Simulation summary

| compound | system | method | remark | chemical shift of the O K absorption edge onset vs. the same atom with the defect absent [eV] | O K-edge XANES centroid shift (same atom, with defect minus without) [eV] |
|---|---|---|---|---|---|
| In-Zn-O in the amorphous phase (In:Zn at. ratio 1:3) | O atom (of a hydroxyl; neighbours Zn at 2.01 Å (which has 4 O), Zn at 2.01 Å (5 O), Zn at 2.04 Å (4 O); H at 0.971 Å; 0.97 Å from the defect) at interstitial H (charge +1; as a hydroxyl; nearest metals Zn at 2.2 Å, Zn at 2.3 Å, Zn at 2.5 Å, Zn at 2.7 Å and Zn at 2.7 Å) | LAK with a full core hole on r2SCAN geometries | such values missed their lab check; a learned potential made the glass | 1.74 | 0.82 |
| InGaZnO4 (amorphous, low density, 5.53 g/cm³) | O atom (of a hydroxyl; neighbours Ga at 1.94 Å (which has 4 O), Zn at 2.08 Å (4 O), Zn at 2.11 Å (4 O); H at 0.986 Å; 0.99 Å from the defect) at interstitial H (charge +1; as a hydroxyl; nearest metals Zn at 2.5 Å, Ga at 2.5 Å, Zn at 2.5 Å, Ga at 2.7 Å and Zn at 3.0 Å) | r2SCAN with a full core hole | such values missed their lab check; a learned potential made the glass | 2.28 | 0.87 |